Simulation summary

Q: What does HSE06 give for a neutral missing S atom in In<sub>2</sub>Ba<sub>3</sub>O<sub>4</sub>S<sub>2</sub> (I4/mmm) (33-atom cell, μ<sub>i</sub> = μ<sub>i</sub>(pure element)) (remark: doubtful: it includes the strain energy of another functional's geometry)?
A: The E<sub>f</sub> is 2.5 eV.

Q: What does vdW-DF-cx give for a neutral missing Mo atom in CuMoTi<sub>6</sub> (I4/mmm) (32-atom cell, μ<sub>i</sub> = μ<sub>i</sub>(pure element)) (remark: doubtful: it includes the strain energy of another functional's geometry)?
A: The E<sub>f</sub> is 1.6 eV.

Q: What does PBEsol give for a neutral Sn antisite on the In site (site 3 of 4) in BiSn<sub>2</sub>In<sub>9</sub> (P4/mmm) (24-atom cell, μ<sub>i</sub> = μ<sub>i</sub>(pure element))?
A: The E<sub>f</sub> is 0.0 eV.

Task: estimate the r2SCAN+D3(BJ)-ATM result for a neutral missing O atom (site 3 of 4) in TiLi<sub>2</sub>Cs<sub>2</sub>O<sub>4</sub> (P-1) (36-atom cell, μ<sub>i</sub> = μ<sub>i</sub>(pure element)) (remark: doubtful: it includes the strain energy of another functional's geometry).
Answer: E<sub>f</sub> 6.5 eV

Q: What does SevenNet-l3i5 (machine-learned potential) give for a neutral missing Sr atom (22-fold site) in ScSr<sub>2</sub>O<sub>3</sub>F (P4/nmm) (28-atom cell, μ<sub>i</sub> = μ<sub>i</sub>(pure element))?
A: The E<sub>f</sub> is 7.9 eV.

Q: What does PBEsol give for a neutral Sb vacancy in Ti6CoSb2 (P-62m) (27-atom cell, from the pure elements)?
A: The E<sub>f</sub> is 4.0 eV.

Task: estimate the PBEsol result for a neutral Zr antisite on the Ru site in Au<sub>2</sub>RuZr (P4/mmm) (32-atom cell, μ<sub>i</sub> = μ<sub>i</sub>(pure element)).
Answer: E<sub>f</sub> 0.7 eV

Q: What does MACE-MPA-0 (machine-learned potential) give for a neutral missing Au atom in Au<sub>2</sub>MnNb (P4/mmm) (32-atom cell, μ<sub>i</sub> = μ<sub>i</sub>(pure element))?
A: The E<sub>f</sub> is 1.8 eV.